Computed values

When CuLaO3 in R-3c, rhombohedral (biaxially strained by -1% in the (10-10) plane) is calculated with AM05+U, the density of states within about 0.2 eV of the Fermi level is 0.297 states/eV per atom.

We ran PBEsol on CdSnSeTe in Pm, monoclinic (cell parameters taken from SnGeSeTe) and found that its density of states within about 0.2 eV of the Fermi level is 0.231 states/eV per atom and its mean Fermi velocity is 6.096 10⁵ m/s.

We ran PBEsol on NbIrCo in P63/mmc (at 8 GPa) and found that its density of states within about 0.2 eV of the Fermi level is 0.745 states/eV per atom.

We ran PBEsol on Al5Ge3 in P1 (on the lattice of Si5Ge3) and found that its density of states within about 0.2 eV of the Fermi level is 0.480 states/eV per atom.

When NiAs-type AlAs is calculated with AM05, the density of states within about 0.2 eV of the Fermi level is 0.199 states/eV per atom and the mean Fermi velocity is 6.821 10⁵ m/s.

We ran r2SCAN on InZn3Ba in I4mm, tetragonal and found that its density of states within about 0.2 eV of the Fermi level is 0.549 states/eV per atom.

We ran r2SCAN+rVV10 on Pb2Au2ScCa in P-3m1, trigonal and found that its density of states within about 0.2 eV of the Fermi level is 0.502 states/eV per atom.

We ran TM on CuBa2O2F2 in I4/mmm, tetragonal ([110], [001] shear strain component = +3.6%) and found that its density of states within about 0.2 eV of the Fermi level is 0.107 states/eV per atom.

When Ta2ZrWC2 in P3m1 is calculated with HSE06, the density of states within about 0.2 eV of the Fermi level is 0.137 states/eV per atom.

When Zr2B in R-3m is calculated with HSE06, the density of states within about 0.2 eV of the Fermi level is 0.418 states/eV per atom.

We ran rVV10 on Sb3S2 in I4/mmm, tetragonal and found that its density of states within about 0.2 eV of the Fermi level is 0.352 states/eV per atom.

We ran r2SCAN+rVV10 on In3AuBa in I4mm, tetragonal and found that its density of states within about 0.2 eV of the Fermi level is 0.370 states/eV per atom.

When HfTi3P4 in Pm-3m (on the lattice of HfZr3P4) is calculated with HSE06, the density of states within about 0.2 eV of the Fermi level is 0.649 states/eV per atom.

We ran TM on TaZr2Mn in Immm (on the lattice of TaNb2Mn) and found that its density of states within about 0.2 eV of the Fermi level is 0.922 states/eV per atom and its mean Fermi velocity is 3.723 10⁵ m/s.

We ran PBEsol on Ti4MoWC4 in Pm (+0.75% biaxial strain in the (001) plane) and found that its density of states within about 0.2 eV of the Fermi level is 0.416 states/eV per atom, its energy relative to the unstrained cell is 1.907 meV/atom and its mean in-plane stress, positive in tension is 3.372 GPa.

We ran BLYP on HfCo2Si2 in I4/mmm, tetragonal (biaxially strained by -1.5% in the (100) plane) and found that its density of states within about 0.2 eV of the Fermi level is 0.591 states/eV per atom, its energy relative to the unstrained cell is 6.217 meV/atom and its mean in-plane stress, positive in tension is -4.820 GPa.

When In2Ti6N in Fm-3m, cubic is calculated with r2SCAN, the density of states within about 0.2 eV of the Fermi level is 1.363 states/eV per atom.

We ran r2SCAN on InPd2Sr in P63/mmc, hexagonal (+1% strain along [11-20], no Poisson relaxation) and found that its density of states within about 0.2 eV of the Fermi level is 0.465 states/eV per atom, its energy relative to the unstrained cell is 0.701 meV/atom and its uniaxial stress, positive in tension is 1.084 GPa.

We ran PBEsol on GaIr2V in Fm-3m, cubic and found that its density of states within about 0.2 eV of the Fermi level is 1.218 states/eV per atom, its mean Fermi velocity is 1.618 10⁵ m/s, its spin polarisation near the Fermi level is 71.30 % and its largest spin moment on one atom is 1.273 μB.

When In4N2PAs in Pm, monoclinic is calculated with LDA, the density of states within about 0.2 eV of the Fermi level is 0.159 states/eV per atom.

We ran WC on CoPdAu2In in P3m1 (remark: not the ground state) and found that its density of states within about 0.2 eV of the Fermi level is 0.981 states/eV per atom, its spin polarisation near the Fermi level is -62.96 % and its largest spin moment on one atom is 1.914 μB.

We ran r2SCAN on PtNbSi in P4/nmm, tetragonal and found that its density of states within about 0.2 eV of the Fermi level is 0.476 states/eV per atom, its Drude plasma energy (mean over directions) is 4.216 eV, its Drude plasma energy (in the basal plane) is 3.543 eV, its Drude plasma energy (along c) is 5.312 eV, its resistivity times mean free path, ρλ (mean over directions) is 15.09 10⁻¹⁶ Ω m² and its resistivity times mean free path, ρλ (in the basal plane) is 20.24 10⁻¹⁶ Ω m².

We ran HSE06 on AuCu5Sn2 in I4/mmm and found that its density of states within about 0.2 eV of the Fermi level is 0.259 states/eV per atom.

When Cu2ZrCa in P4/mmm, tetragonal (cell parameters taken from CaZrIr2) is calculated with AM05, the density of states within about 0.2 eV of the Fermi level is 0.857 states/eV per atom.